First-principles data

Calculations on Sn3S2Te (P-3m1) (in the unit cell of Pb3S2Te) with r²SCAN yield a mean distance to the nearest neighbour of 3.045 Å and a mean distance from the Sn site to its 6 nearest neighbours of 3.082 Å. Calculations on GaCuCl4 (I-4) with HSE06 yield a density of 2.686 g/cm³, a mean distance to the nearest neighbour of 2.221 Å and a mean distance from the Cu site to its 4 nearest neighbours of 2.356 Å. With AM05, we obtain for NbV3W2 (P3m1) (remark: doubtful: it includes the strain energy of another functional's geometry) an energy of mixing from V2W and Nb2W in the P-3m1 structure of 29.34 meV/atom. With PBEsol, we obtain for TiTa2ZrB4 (Pmm2) a density of states within about 0.2 eV of the Fermi level of 0.380 states/eV per atom, a shear modulus (Hill average) of 192.4 GPa, a Young's modulus (Hill average) of 457.7 GPa, a Poisson's ratio (Hill average) of 0.190, a longitudinal speed of sound in a polycrystal of 7.128 km/s and a transverse speed of sound in a polycrystal of 4.412 km/s.